Calculated properties

## amorphous GeS2, one Xe atom, at one cell's bottleneck, in a ring of 12 Ge and 12 S atoms, centred 2.73 Å from the nearest atom of the undisturbed glass, closest contact Xe to S 3.35 Å
r²SCAN+rVV10 results
remark: a learned potential made the glass; the top is approximate, as no saddle converged
site-to-site jump distance across the barrier: 4.1 Å
maximum displacement of any glass atom between the initial and final states of the hop: 1.1 Å
activation energy for that single hop out of the shallower well (coarser computational settings): 0.29 eV
single-hop migration barrier from the deeper site (coarser settings): 0.51 eV

## amorphous GeSe2, one He atom, at one cell's bottleneck, centred 2.46 Å from the nearest atom of the undisturbed glass, closest contact He to Se 2.82 Å
r²SCAN+rVV10 results
remark: a learned potential made the glass
site-to-site jump distance across the barrier: 5.2 Å
maximum displacement of any glass atom between the initial and final states of the hop: 0.2 Å
activation energy for that single hop out of the shallower well (coarser computational settings): 0.13 eV
single-hop migration barrier from the deeper site (coarser settings): 0.20 eV

## non-crystalline MgSiO$_3$, one triplet O2 molecule, at one cell's bottleneck, in a ring of 2 Mg, 4 Si and 6 O atoms, centred 2 Å from the nearest atom of the undisturbed glass, closest contact O to O 2.31 Å
r²SCAN+rVV10 results
remark: a learned potential made the glass; bonds of the glass change; the search can miss sites where the gas takes an electron or reacts; a lower path may be missing
site-to-site jump distance across the barrier: 1.4 Å
maximum displacement of any glass atom between the initial and final states of the hop: 0.3 Å
activation energy for that single hop out of the shallower well (coarser computational settings): 0.00 eV
single-hop migration barrier from the deeper site (coarser settings): 0.45 eV

## a-Si:H with 10 at.% H (H$_{12}$Si$_{108}$ model), one Xe atom, at one cell's bottleneck, in a ring of 12 Si atoms, centred 2.44 Å from the nearest atom of the undisturbed glass, closest contact Xe to Si 2.78 Å
r²SCAN+rVV10 results
remark: a learned potential made the glass; one of the path's saddles is unconfirmed, so the barrier may be too low; a lower path may be missing
site-to-site jump distance across the barrier: 4.7 Å
maximum displacement of any glass atom between the initial and final states of the hop: 0.7 Å
activation energy for that single hop out of the shallower well (coarser computational settings): 1.03 eV
single-hop migration barrier from the deeper site (coarser settings): 1.96 eV

## hydrogenated amorphous silicon carbide (SiC:H) with 42% H (modelled as Si40C44H60), one CH4 molecule, at one cell's bottleneck, in a ring of 9 Si and 9 C atoms, centred 1.29 Å from the nearest atom of the undisturbed glass, closest contact H to H 1.69 Å
r²SCAN+rVV10 results
remark: the glass is a bond-switching model
site-to-site jump distance across the barrier: 6.3 Å
maximum displacement of any glass atom between the initial and final states of the hop: 0.4 Å
activation energy for that single hop out of the shallower well (coarser computational settings): 1.96 eV
single-hop migration barrier from the deeper site (coarser settings): 2.56 eV

## non-crystalline InGaZnO$_4$, one Kr atom, at one cell's bottleneck, centred 0.84 Å from the nearest atom of the undisturbed glass, closest contact Kr to Zn 2.53 Å
r²SCAN+rVV10 results
remark: a learned potential made the glass; bonds of the glass change; the gas only turns or shifts at the saddle; one of the path's saddles is unconfirmed, so the barrier may be too low; a lower path may be missing
site-to-site jump distance across the barrier: 0.5 Å
maximum displacement of any glass atom between the initial and final states of the hop: 2.9 Å
activation energy for that single hop out of the shallower well (coarser computational settings): 0.58 eV
single-hop migration barrier from the deeper site (coarser settings): 1.32 eV